| crystal | space group | system | method | remark | result |
|---|---|---|---|---|---|
| CsNaAuBi | Ama2, #40 | - | CAM-B3LYP | - | calculated minimum vertical band gap 3.059 eV |
| Mg2Sc2MoWO8 | C2/m, #12 | +0.75% uniaxial strain parallel to [010] | r²SCAN+D3(BJ)-ATM | not the ground state | maximum site-projected spin moment 1.605 μB |
| AuAg2Zn | P4/mmm, #123 | in the AuCu2Zn lattice | r²SCAN | - | mean nearest-neighbour distance 2.670 angstrom; average Ag-site bond length (12 nearest neighbors) 2.675 angstrom |
| WSnS2Se2 | P-6m2, #187 | - | DFT-LDA | - | heat of formation -0.43 eV per atom |